Zr₄O [Pm-3m, No. 221] / DFT (PBEsol) / mean density of states in a window of roughly ±0.2 eV centred on EF: 0.735 states/eV per atom
Ti₄AlC₂Se [P-6m2, No. 187], on the lattice of Ti4GaC2Se / HSE12 / mean density of states in a window of roughly ±0.2 eV centred on EF: 0.156 states/eV per atom
Ni₂AuIn [P4/mmm, No. 123], on the lattice of Pd2AuIn / r2SCAN meta-GGA / mean density of states in a window of roughly ±0.2 eV centred on EF: 0.440 states/eV per atom / maximum atom-resolved spin moment: 0.000 μB
PtNiAl₂ [Fm-3m, No. 225] / DFT (PBEsol) / mean density of states in a window of roughly ±0.2 eV centred on EF: 0.386 states/eV per atom / mean Fermi speed: 7.975 10⁵ m/s / isotropic shear modulus μ (Hill approximation): 48.99 GPa / Hill Young's modulus EH: 135.2 GPa / second-order elastic constant C11: 208.1 GPa / second-order elastic constant C12: 178.5 GPa
Sc₄CS₃ [Cmmm, No. 65] / DFT (PBEsol) / mean density of states in a window of roughly ±0.2 eV centred on EF: 0.315 states/eV per atom / isotropic shear modulus μ (Hill approximation): 82.75 GPa / Hill Young's modulus EH: 201.3 GPa / polycrystalline Poisson's ratio ν (Hill average): 0.216 / vL (polycrystal): 7.814 km/s / S-wave velocity of the polycrystalline material: 4.700 km/s
Ti3Cu2 [I4/mmm], at 4 GPa / r2SCAN meta-GGA / mean density of states in a window of roughly ±0.2 eV centred on EF: 0.999 states/eV per atom
Sc4As3Te [Cmmm] / DFT (PBEsol) / mean density of states in a window of roughly ±0.2 eV centred on EF: 0.274 states/eV per atom / isotropic shear modulus μ (Hill approximation): 55.47 GPa / Hill Young's modulus EH: 137.3 GPa / polycrystalline Poisson's ratio ν (Hill average): 0.238 / vL (polycrystal): 5.526 km/s / S-wave velocity of the polycrystalline material: 3.240 km/s
WMoSiGe₃ [Cm, No. 8], +0.5% uniaxial strain along [100] / r2SCAN meta-GGA / mean density of states in a window of roughly ±0.2 eV centred on EF: 0.145 states/eV per atom / E(ε) − E(0): 0.461 meV per atom / axial stress under uniaxial loading (tensile positive): 1.948 GPa
Co₂Ir [P-6m2, No. 187], on the lattice of Ru2Ir / r2SCAN meta-GGA / mean density of states in a window of roughly ±0.2 eV centred on EF: 0.809 states/eV per atom / spin polarization around the Fermi energy: -49.41 % / maximum atom-resolved spin moment: 2.171 μB
nickel diselenide (NiSe₂) [P-3m1, No. 164], +1.2% biaxial strain in the (0001) plane / vdW-DF-cx / mean density of states in a window of roughly ±0.2 eV centred on EF: 0.505 states/eV per atom / mean Fermi speed: 4.939 10⁵ m/s / E(ε) − E(0): 2.835 meV per atom / mean biaxial stress (tension positive): 2.030 GPa
Pd4ZnCuAl2 [Cmmm] / vdW-DF-cx / mean density of states in a window of roughly ±0.2 eV centred on EF: 0.308 states/eV per atom
Y₂SnN₂ [I4/mmm, No. 139] / WC / mean density of states in a window of roughly ±0.2 eV centred on EF: 0.158 states/eV per atom
NbRh2Al3 [P4/mmm], -1% biaxial strain in the (001) plane / r2SCAN meta-GGA / mean density of states in a window of roughly ±0.2 eV centred on EF: 0.351 states/eV per atom / E(ε) − E(0): 2.690 meV per atom / mean biaxial stress (tension positive): -3.120 GPa
YRh₄CuGa₂ [P4/mmm, No. 123] / AM05 / mean density of states in a window of roughly ±0.2 eV centred on EF: 0.478 states/eV per atom
Tl₂Au₄SbBi [Fmmm, No. 69] / WC (remark: doubtful) / mean density of states in a window of roughly ±0.2 eV centred on EF: 0.416 states/eV per atom
AgFeSe₂ [I-42d, No. 122], on the lattice of AgFeS2 / AM05 / mean density of states in a window of roughly ±0.2 eV centred on EF: 0.313 states/eV per atom / maximum atom-resolved spin moment: 2.893 μB